## α-cristobalite SiO$_{2}$(101) with a single-silanol density of 4.9 nm⁻², band of the umbrella of CH3 bonded to Si (2 modes per cell) at the reacting site after the step O-H* + SiMe3Cl → O-SiMe2Cl* + CH4, supercell cross-section 1.6 nm²
GGA-PBEsol results
remark: not checked against measurements; the product may have lower forms; rough, from few k-points
infrared intensity (per cell, summed over both in-plane directions): 64 km/mol

## clean Si(111)-2×2 with adatoms, band of the scissor of SiH2 bonded to C and Si (one mode per cell) at the reacting site after the step SiH3CH3(g) → SiH2CH3* + H* (at an adatom and the nearest rest atom (bare Si and bare Si)), 1.5 nm² cell
r²SCAN+rVV10 results
remark: not checked against measurements; this method's intensities are noisy on Si and Ge, and weak ones by twofold or more; the product may have lower forms
infrared intensity (per cell, field normal to the surface): 3.0 km/mol

## H/Ge(110) (H-capped everywhere but the reacting site), band of the rock of GeH3 bonded to Ge (2 modes per cell) at the reacting site before the step GeH3* → GeH* + H2(g) (at two bonded surface atoms (Ge-GeH3 and Ge-H)), supercell cross-section 1.4 nm²
rev-vdW-DF2 results
remark: not checked against measurements
infrared intensity (per cell, field normal to the surface): 1.3 km/mol

## surface-hydroxylated α-Al$_{2}$O$_{3}$(0001) with both non-bridging (5.1 nm⁻²) and bridging (5.1 nm⁻²) OH, band of the bend of OH bonded to Al (mixed with the antisymmetric Al-O stretch of OH bonded to three Al; bend of OH bonded to three Al; 7 modes per cell), supercell cross-section 1.4 nm²
GGA-PBEsol results
remark: not checked against measurements
infrared intensity (per cell, field normal to the surface): 500 km/mol

## a-HfO$_{2}$ (6.7 F/nm²), band of the antisymmetric Hf-F stretch of F bonded to two Hf (mixed with the skeletal bend at Hf bonded to five F and O; one mode per cell), supercell cross-section 1.2 nm²
r²SCAN+rVV10 results
remark: not checked against measurements; one small patch, and a learned potential made the glass
infrared intensity (per cell, field normal to the surface): 2.6 km/mol

## clean Ru(0001), band of the umbrella of CH3 bonded to N (mixed with the antisymmetric deformation of CH3 bonded to N; 7 modes per cell) at the reacting site after the step Hf(NMe2)4 → Hf(NMe2)3* + NMe2*, supercell cross-section 1.0 nm²
r²SCAN+rVV10 results
remark: not checked against measurements; the product may have lower forms
infrared intensity (per cell, field normal to the surface): 1.4 km/mol

## β-Si$_{3}$N$_{4}$(0001) with NH$_{2}$ and NH coverages of 6.0 and 6.0 nm⁻², band of the rock of NH2 bonded to two Si (one mode per cell) at the reacting site after the step N-H* + MoCl5 → N-MoCl4* + HCl, supercell cross-section 1.5 nm²
r²SCAN+rVV10 results
remark: not checked against measurements; the product may have lower forms; less sure, as it couples to atoms that were held
infrared intensity (per cell, field normal to the surface): 3.0 km/mol